Simulation summary

| Compound | Space group | Case | Functional | Remark | Result | experimental value |
|---|---|---|---|---|---|---|
| As₂Se₃ (arsenic selenide) | No. 12 | F_{Se} center, Wyckoff position 4i, 3-fold coordinated by As, average bond length 2.64 Å | r2SCAN+rVV10 with HSE06 band edges | this method missed its lab check | (+1/−1) transition level above the valence band 0.60 eV; (+1/−1) transition level below the conduction band 0.46 eV | - |
| β-silicon nitride | - | Ge_{Si}–V_{Si} complex, most stable configuration of each charge state | r²SCAN | not checked against measurements | (−1/−2) double acceptor level above the valence band 1.09 eV; pressure derivative of the (-1/-2) level position above the valence-band maximum 2 meV/GPa; pressure dependence of the (-1/-2) level depth below E_C, d(E_C − E_T)/dP 13 meV/GPa | - |
| AlN (aluminum nitride) | - | O_{N}–V_{N} complex, most stable configuration of each charge state | DD-r2SCAN | the pair may not be bound; its two charges lie on unlike sites or axes; not checked against measurements | (+2/+1) double donor level above the valence band 3.98 eV; pressure derivative of the (+2/+1) level position above the valence-band maximum -2 meV/GPa; pressure dependence of the (+2/+1) level depth below E_C, d(E_C − E_T)/dP 46 meV/GPa | - |
| corundum (aluminum oxide) | - | Hᵢ center | DD-RSH-CAM | the host's gap may be too wide; this method missed its lab check | (+1/−1) transition level above the valence band 6.85 eV; (+1/−1) transition level below the conduction band 3.13 eV | - |
| a vacancy of Mo in free-standing monolayer 2H-MoSe2 | - | - | dielectric-dependent range-separated hybrid r2SCAN | such values missed their lab check | (+1/0) donor level above the valence band 0.45 eV; (+1/0) donor level below the conduction band 1.98 eV; ε(+1/0) − E_vac -5.53 eV; (0/−1) acceptor level above the valence band 1.26 eV; (0/−1) acceptor level below the conduction band 1.18 eV; ε(0/-1) − E_vac -4.73 eV | - |
| hawleyite (cadmium sulphide) | - | Ga_{Cd} center | r2SCAN with HSE06 band edges + a hydrogenic model with r2SCAN's band mass | this method missed its lab check | (+1/0) donor level above the valence band 2.08 eV; (+1/0) donor level below the conduction band 0.03 eV | CdS (P63mc): defect level below the conduction band = 0.03 eV (for Ga, donor, Cd site), defect level below the conduction band = 0.03 eV (for Ga, donor, on Cd site) |
| HfZrO₄ (HZO) | No. 2 | C_{O} center, ordered alloy, 2i site coordinated by 1 Hf, 2 Zr and 1 O, mean distance 2.20 Å | DD-RSH-CAM | a charge may not be stable | (+1/0) donor level above the valence band 3.87 eV; (+1/0) donor level below the conduction band 2.65 eV; (0/−1) acceptor level above the valence band 3.97 eV; (0/−1) acceptor level below the conduction band 2.54 eV; (−1/−2) double acceptor level above the valence band 4.13 eV; (−1/−2) double acceptor level below the conduction band 2.38 eV | - |
| Al-for-Ga substitution in a freestanding monolayer of GaS | - | - | dielectric-dependent range-separated hybrid r2SCAN | the defect holds the carrier little better than the perfect sheet does; a charge is only barely stable; such values missed their lab check | (+2/+1) double donor level above the valence band -0.13 eV; (+2/+1) double donor level below the conduction band 4.42 eV; ε(+2/+1) − E_vac -7.47 eV; (+1/0) donor level above the valence band 0.36 eV; (+1/0) donor level below the conduction band 3.93 eV; ε(+1/0) − E_vac -6.97 eV | - |
| α-quartz silica | - | Asᵢ center | G0W0@r2SCAN + r2SCAN relaxation energies | a lower state may be missing; the host's gap may be too narrow; not converged with the cell's size; not checked against measurements | (0/−1) acceptor level above the valence band 6.85 eV; (−1/−2) double acceptor level above the valence band 8.60 eV | - |
| GeSi₃ | No. 115 | Auᵢ center, alloy with an ordered atomic arrangement | G0W0@r2SCAN + r2SCAN relaxation energies | a lower state may be missing; spin-orbit coupling matters here, and is left out; less sure for a partly filled d or f shell; a charge may not be stable; not converged with the cell's size; not checked against measurements | (+1/0) donor level above the valence band 0.78 eV; (0/−1) acceptor level above the valence band 0.88 eV | - |
| cuprite (copper(I) oxide) | - | Hf_{Cu} center | HSE | spin-orbit coupling matters here, and is left out; less sure for a partly filled d or f shell | (+3/+1) transition level above the valence band 0.62 eV; (+3/+1) transition level below the conduction band 1.41 eV | - |
| 3C-SiC | F-43m | Mg on C's site | r2SCAN with HSE06 band edges | an unsure finite-size correction | (+4/+3) transition level above the valence band 0.75 eV; (+4/+3) transition level below the conduction band 1.47 eV | - |
| interstitial Ge solute atom in hydrogenated amorphous silicon carbonitride SiCN:H (39% H) | - | most stable site in each amorphous cell, cell-averaged | DD-PBE0 on r2SCAN geometries | not checked against measurements; the glass is a bond-switching model | (+2/0) transition level above the valence band 1.83 eV | - |
| Si_N(inner) in freestanding 1L MoSi₂N₄ | - | - | HSE | the same atoms are lower as another defect; such values missed their lab check | (0/−1) acceptor level above the valence band 0.70 eV; (0/−1) acceptor level below the conduction band 1.58 eV; ε(0/-1) − E_vac -5.09 eV | - |
| monoclinic HfO2 | P21/c | Mn on Hf's site, net spin 3 μB at charge 0 and 4 μB at charge -1 | r²SCAN | this method missed its lab check | (0/−1) acceptor level above the valence band 1.78 eV; (0/−1) acceptor level below the conduction band 2.81 eV | - |
| wurtzite GaN | P63mc | interstitial Ir, net spin 1 μB at charge +2 and 0 μB at charge +1 | HISS | one charge is never the lowest (negative U); this method missed its lab check | (+2/+1) double donor level above the valence band 1.29 eV; (+2/+1) double donor level below the conduction band 2.77 eV | - |
| Y interstitial in a-SiO₂ | - | most stable site in each amorphous cell, cell-averaged | r²SCAN | not checked against measurements; a learned potential made the glass | (+1/0) donor level above the valence band 4.73 eV | - |
| a vacancy of N in free-standing monolayer ZrNCl (β) | - | - | dielectric-dependent range-separated hybrid r2SCAN | such values missed their lab check | (+2/+1) double donor level above the valence band 1.30 eV; (+2/+1) double donor level below the conduction band 2.58 eV; ε(+2/+1) − E_vac -6.67 eV | - |
| Si (silicon) | - | Tiᵢ center, spin-polarized, total moment 3 μB at charge state +1 and 2 μB at charge state 0 | HISS | this level is far from its measurements; this method missed its lab check | (+1/0) donor level above the valence band 1.40 eV; (+1/0) donor level below the conduction band 0.02 eV | Si (Fd-3m): defect level above the valence band = 0.89 eV (for Ti, donor (0/+), interstitial), defect level below the conduction band = 0.28 eV (for Ti, single donor, interstitial) |
| zinc-blende GaAs | F-43m | vacancy of As, in its lowest form at each charge | r²SCAN | - | (+1/−1) transition level above the valence band 0.55 eV; pressure derivative of the (+1/-1) level position above the valence-band maximum -56 meV/GPa; pressure dependence of the (+1/-1) level depth below E_C, d(E_C − E_T)/dP 167 meV/GPa | - |
| cubic STO | No. 221 | Crᵢ center | r2SCAN with HSE06 band edges | a lower state may be missing; less sure for a partly filled d or f shell; an unsure finite-size correction; the host's gap is unsure | (+6/+5) transition level above the valence band 0.53 eV; (+6/+5) transition level below the conduction band 2.80 eV; (+5/+4) transition level above the valence band 1.18 eV; (+5/+4) transition level below the conduction band 2.15 eV | - |
| an extra Ga atom in amorphous Si4O5N2 | - | mean over cells' lowest sites | r²SCAN | not checked against measurements; a learned potential made the glass; charge or spin leaves the guest in some cells; inside a band | (+3/+2) triple donor level above the valence band -0.19 eV | - |
| B-tantala | - | Pt_{Ta} center | r2SCAN with HSE06 band edges | spin-orbit coupling matters here, and is left out; less sure for a partly filled d or f shell; a charge may not be stable; the host's gap is unsure | (−2/−3) triple acceptor level above the valence band 3.84 eV; (−2/−3) triple acceptor level below the conduction band 0.90 eV | - |
| Pt on Te's site in free-standing monolayer 2H-MoTe2 | - | - | r2SCAN+rVV10 with spin–orbit coupling | such values missed their lab check | (−1/−2) double acceptor level above the valence band 1.58 eV; (−1/−2) double acceptor level below the conduction band -0.54 eV; ε(-1/-2) − E_vac -3.36 eV | - |